Simulation summary

AMSET without the carriers' screening of phonons (r2SCAN's bands fitted to HSE06's, with spin-orbit coupling) run on Ag1 In1 Se1 Te1 (space group I212121, orthorhombic) finished: electron mobility at n = 10¹⁹ cm⁻³ and 600 K (AMSET) = 231 cm²/(V s)
AMSET without the carriers' screening of phonons (r2SCAN's bands fitted to HSE06's, with spin-orbit coupling) run on AuAsSe (space group Pca21) finished: electron mobility at n = 10¹⁹ cm⁻³ and 600 K (AMSET) = 169 cm²/(V s)
AMSET without the carriers' screening of phonons (r2SCAN's bands fitted to HSE06's, with spin-orbit coupling) run on Cu2 Se3 Si1 Te1 Zn1 (space group Cm, monoclinic) finished: electron mobility at n = 10¹⁹ cm⁻³ and 600 K (AMSET) = 128 cm²/(V s)
AMSET without the carriers' screening of phonons (r2SCAN's bands fitted to HSE06's, with spin-orbit coupling) run on Ge1 In2 S1 (space group I-42d, tetragonal) finished: electron mobility at n = 10¹⁹ cm⁻³ and 600 K (AMSET) = 493 cm²/(V s)